formula  case  method  remark  nearest-neighbour Mo-Mo distance of the antisite atom [angstrom]  shortest Mo-Si interatomic distance around the antisite [angstrom]  shortest Mo-Ta interatomic distance around the antisite [angstrom]  q_Bader(Mo antisite) [e]  Hirshfeld spin moment of the Mo antisite atom [μ_B]  Voronoi-partitioned volume per atom for the Mo antisite atom [Å³]
Mo substituting for Si at the coincidence interface of tetragonal MoSi2(110) with bcc Ta(110)  most stable site, one antisite atom per 1.06 nm², matched at 3:7 surface cells, rotated by 24.7°, Ta strained by 1.4% and -3.1%  r²SCAN  an idealized interface, with no sites tried inside the Ta  2.57  2.58  2.61  0.08  0.00  14.9